Within PBEsol with spin-orbit coupling, an α-In2Se3-type monolayer of Ga2Se3 in its polar form (the polar form is taken with its fourfold metal below and sixfold above, doped by two symmetric gates, carriers at 300 K, atoms held fixed, steps are vacuum above minus below, each extrapolated to the plane midway between the outermost atoms) (remark: not checked against measurements) is found to have a ΔV at nh = 10×10¹³ cm⁻² of -963.8 mV, a ΔV at nh = 3×10¹³ cm⁻² of -1112.2 mV, a ΔV at nh = 1×10¹³ cm⁻² of -1152.6 mV, a built-in potential step without free carriers of -1172.4 mV, a ΔV at ne = 1×10¹³ cm⁻² of -1166.7 mV and a ΔV at ne = 3×10¹³ cm⁻² of -1160.3 mV.
an α-In2Se3-type monolayer of In2Se3 in its polar form (the polar form is taken with its fourfold metal below and sixfold above, doped by two symmetric gates, carriers at 300 K, atoms held fixed, steps are vacuum above minus below, each extrapolated to the plane midway between the outermost atoms) was studied in LDA (remark: not checked against measurements), where its ΔV at nh = 10×10¹³ cm⁻² equals -985.6 mV, its ΔV at nh = 3×10¹³ cm⁻² equals -1181.2 mV, its ΔV at nh = 1×10¹³ cm⁻² equals -1236.1 mV, its built-in potential step without free carriers equals -1263.2 mV, its ΔV at ne = 1×10¹³ cm⁻² equals -1231.9 mV and its ΔV at ne = 3×10¹³ cm⁻² equals -1167.9 mV.
Within LDA, a CuInP2S6-type monolayer of CuInP2Se6 in its polar form (the polar form is taken with its dipole pointing up, doped by two symmetric gates, carriers at 300 K, atoms held fixed, steps are vacuum above minus below, each extrapolated to the plane midway between the outermost atoms) (remark: not checked against measurements) is found to have a ΔV at nh = 10×10¹³ cm⁻² of 343.9 mV, a ΔV at nh = 3×10¹³ cm⁻² of 335.8 mV, a ΔV at nh = 1×10¹³ cm⁻² of 321.9 mV, a built-in potential step without free carriers of 311.9 mV, a ΔV at ne = 1×10¹³ cm⁻² of 312.3 mV and a ΔV at ne = 3×10¹³ cm⁻² of 313.4 mV.